Calculated properties

| Crystal | Symmetry | experiment | Method | Calculated smallest direct gap [eV] |
|---|---|---|---|---|
| barium oxide (BaO) | P63/mmc, No. 194 | BaO (NaCl type, Fm-3m): smallest direct gap 3.98 eV (single crystal, 2 K, direct gap at X point) | HISS+SOC | 4.083 |